Q: What does r2SCAN+rVV10 give for CsNaSn2Se5 (P-1)?
A: The theoretical direct gap Eg^dir is 1.49 eV.

Task: estimate the r2SCAN+U result for Ca7Fe2O9 (Cm).
Answer: crystallographic density Dx 3.84 g/cm³ and signed distance to the hull of all other phases (positive above) 40 meV per atom

Q: What does r2SCAN+U give for K4Fe13O21 (C2/m, #12)?
A: The formation energy per atom is -1.70 eV/atom.

Task: estimate the DFT (r2SCAN) result for Rb2Mn5S6 (Cm, #8).
Answer: magnetic moment 0.00 μB per atom

Task: estimate the a learned potential, on a structure that the potential relaxed and DFT didn't result for Be2BF7 (Imm2, #44).
Answer: MLIP-relaxed volume (no DFT relaxation) 15.46 Å^3/atom, formation energy from a machine-learning potential on its own relaxed structure without DFT relaxation -3.323 eV/atom and machine-learned force field energy above the hull of competing phases (MLFF-optimised geometry, not optimised by DFT) 27 meV per atom

Q: What does the learned potential PET-OMATPES, at its own relaxed structure and not DFT's give for SrMnO2 (C2/c)?
A: The volume V from ML-potential-only geometry optimization is 14.75 Å^3/atom, the formation energy after relaxation with a machine-learned potential only is -2.382 eV/atom and the distance to the convex hull for the structure optimised solely with a machine-learnt potential is 112 meV per atom.

Q: What does hybrid DFT (HSE06) give for Li2TiSiO5 (P4/nmm)?
A: The formation energy per atom is -2.84 eV/atom.

Task: estimate the DFT (PBE) result for MgPd2Ga (Fm-3m, #225).
Answer: theoretical bandgap 0.00 eV

Task: estimate the r2SCAN+rVV10 result for SrVF6 (R-3, #148).
Answer: formation energy per atom -3.64 eV/atom

Task: estimate the r2SCAN+rVV10 result for Rb2CuFeCl6 (Fm-3m).
Answer: crystallographic density Dx 3.58 g/cm³, signed distance to the hull of all other phases (positive above) -18 meV per atom and cohesive energy per atom 3.44 eV/atom

Task: estimate the r2SCAN+rVV10 result for Ra2BaBr6 (I4/mmm, #139).
Answer: magnetic moment 0.00 μB per atom

Q: What does hybrid DFT (HSE06) give for RbCaAs (F-43m)?
A: The theoretical direct gap Eg^dir is 2.57 eV.

Q: What does r2SCAN+U give for LiFeSi2O6 (C2/c)?
A: The crystallographic density Dx is 3.41 g/cm³ and the signed distance to the hull of all other phases (positive above) is -4 meV per atom.

Q: What does r2SCAN+U give for CsWCl6 (C2/c)?
A: The formation energy per atom is -1.36 eV/atom.

Q: What does r2SCAN+rVV10 give for SrUF6 (P4_2/m, #84)?
A: The shear modulus μ is 20 GPa and the E-modulus is 53 GPa.

Q: What does DFT (r2SCAN) give for Lu2Ag (I4/mmm, #139)?
A: The magnetic moment is 0.00 μB per atom.